Calculated properties

When Na2GeBr2Cl2 [Cmmm] (+3% uniaxial strain along [010], other dimensions held) is calculated with DFT (PBEsol), the calculated band gap is 2.73 eV. We ran HSE06+D3(BJ) on Sb2SeS3 [Cm] and found that its calculated band gap is 1.66 eV. When TaAu5 intermetallic [C2/m] (external pressure of 3 GPa) is calculated with HISS+SOC, the calculated band gap is 0.00 eV. When In4AlP4As [Imm2] (+1.5% biaxial strain in the (010) plane) is calculated with r²SCANh, the calculated band gap is 1.56 eV.